{"formula": "SnSrBaO4", "sg": "Cmcm", "xc": "r2SCAN-L", "remark": "doubtful: it includes the strain energy of another functional's geometry", "E_mix (ref. Ba2SnO4 and Sr2SnO4, both I4/mmm) [meV atom⁻¹]": 12.36}